First-principles data

hexagonal Na3Sb in P63/mmc, +2.4% biaxial strain in the (11-20) plane by SevenNet-l3i5 (machine-learned potential) → E_strain 3.519 meV/atom, mean in-plane stress (negative in compression) 0.741 GPa
W3MoSe8 in Imm2, No. 44, +1.6% biaxial strain parallel to (010), zero out-of-plane strain by GFN1-xTB (tight binding) → E_strain 5.712 meV/atom, mean in-plane stress (negative in compression) 2.904 GPa
TiNiAl in Amm2, No. 38, uniaxial [010] strain of +2% by MEAM (force field) → E_strain 2.379 meV/atom, σ (uniaxial, tension positive) 2.795 GPa
thortveitite-type Cd2As2O7, uniaxial [001] strain of -2.4% by PBEsol → E_strain 1.682 meV/atom, σ (uniaxial, tension positive) -1.487 GPa
Sb2Se3 in Pnma, No. 62, +1% biaxial strain parallel to (100) by PET-OMAD-S+D3(BJ) (machine-learned potential) → E_strain 1.405 meV/atom, mean in-plane stress (negative in compression) 0.895 GPa
MgCd2ZnO4 in Pm, No. 6, +1.2% biaxial strain parallel to (001) by PBEsol → E_strain 1.066 meV/atom, mean in-plane stress (negative in compression) 1.255 GPa
W2MoSi6 in C222, No. 21, +0.5% biaxial strain parallel to (001) by rev-vdW-DF2 → E_strain 0.800 meV/atom, mean in-plane stress (negative in compression) 1.982 GPa
Al2AsSb in R3m, No. 160, +1% biaxial strain parallel to (11-20) by PET-OMAD-S (machine-learned potential) → E_strain 1.976 meV/atom, mean in-plane stress (negative in compression) 1.188 GPa
Nb3Cr2N5 in C2/m, No. 12, +2.4% biaxial strain parallel to (100) by MACE-MPA-0 (machine-learned potential) → E_strain 11.00 meV/atom, mean in-plane stress (negative in compression) 6.877 GPa
V2MoO8, 2D slab, uniaxial ε = -0.5% along the shortest lattice translation by MACE-MPA-0 (machine-learned potential) → E_strain 0.128 meV/atom, 2D uniaxial stress σ (positive in tension) -0.264 N/m
SiGe in I-4m2, No. 119, uniaxial [110] strain of +3% by Tersoff (force field) → E_strain 6.398 meV/atom, σ (uniaxial, tension positive) 3.234 GPa
TaWAl10 in P312, No. 149, uniaxial [11-20] strain of +2.4% by r2SCAN → E_strain 5.833 meV/atom, σ (uniaxial, tension positive) 4.891 GPa
BaTiNi2Sb2 in R3m, -2% uniaxial strain along [0001] by MACE-MPA-0 (machine-learned potential) → E_strain 2.503 meV/atom, σ (uniaxial, tension positive) -1.746 GPa
gamma-TiCu, uniaxial [001] strain of -2% by EAM (force field) → E_strain 0.817 meV/atom, σ (uniaxial, tension positive) -0.920 GPa
ThGe2 in I41/amd, -1.5% biaxial strain in the (001) plane by SevenNet-0 (machine-learned potential) → E_strain 3.649 meV/atom, mean in-plane stress (negative in compression) -1.740 GPa
BiSbSe2Te in R3m, +2.4% biaxial strain in the (0001) plane, other dimensions held by LDA → E_strain 11.50 meV/atom, mean in-plane stress (negative in compression) 2.587 GPa
Al2TiO5 in Cmc2_1, No. 36, uniaxial [010] strain of +2% by PBEsol → E_strain 3.233 meV/atom, σ (uniaxial, tension positive) 5.260 GPa
4H-SiC in P63mc, +4.5% biaxial strain in the (0001) plane by PBEsol → E_strain 70.39 meV/atom, mean in-plane stress (negative in compression) 22.21 GPa
Sn2GeSi7 in Imm2, +3% shear strain between [001] and [100] by GFN1-xTB (tight binding) → E_strain 2.455 meV/atom, shear stress τ 1.108 GPa
BaSrTi2O6 in P4mm, No. 99, +1% biaxial strain parallel to (110) by PET-OMAD-S (machine-learned potential) → E_strain 1.993 meV/atom, mean in-plane stress (negative in compression) 2.584 GPa
CdHg4S5 in I-4m2, No. 119, uniaxial [110] strain of +4.5% by LDA → E_strain 4.129 meV/atom, σ (uniaxial, tension positive) 1.286 GPa
Cd4SeSTe2 in Pm, No. 6, +2.4% biaxial strain parallel to (001), zero out-of-plane strain by PET-OMat-S (machine-learned potential) → E_strain 9.890 meV/atom, mean in-plane stress (negative in compression) 1.956 GPa
karrooite (MgTi2O5) in Cmcm, +2.25% shear strain between [010] and [001] by GFN1-xTB (tight binding) → E_strain 0.982 meV/atom, shear stress τ 1.408 GPa
Cs3AgO in P6_3/mmc, No. 194, -2% biaxial strain parallel to (10-10) by MACE-MPA-0+D3(BJ) (machine-learned potential) → E_strain 2.841 meV/atom, mean in-plane stress (negative in compression) -0.611 GPa